## (100) facet of HfF₄, reaction Hf(OiPr)2* + F* + iPrOH(g) → Hf(OiPr)3* + HF(g) at a top Hf atom (originally bonded to 6 F), surface area of 1.52 nm² per cell
RPBE//r2SCAN+rVV10 results
remark: not checked against measurements; a state may be metastable
reaction energy of the ligand's uptake: 1.64 eV

## fivefold site on the (011̄2) surface of GaF₃, reaction Ga(dmae)* + F* + Hdmae(g) → Ga(dmae)2* + HF(g) (dmae = 2-dimethylaminoethoxide) at a top Ga atom (originally bonded to 5 F), surface area of 2.01 nm² per cell
RPBE//r2SCAN+rVV10 results
remark: not checked against measurements; a state may be metastable
reaction energy of the ligand's uptake: 0.44 eV